Calculated properties

## orthorhombic OsB2
DFT-r2SCAN results
formation energy: -0.22 eV atom⁻¹

## MgZn2HgSe4 (Aem2, No. 39)
r2SCAN+D4 results
remark: doubtful: it includes the strain energy of another functional's geometry
formation energy: -0.83 eV atom⁻¹

## Sr2Ag2SeTeF2 (Cmm2, No. 35)
SevenNet-0 (machine-learned potential) results
formation energy: -1.99 eV atom⁻¹

## UIrGe2 (Immm, No. 71)
DFT (LDA) results
formation energy: -0.36 eV atom⁻¹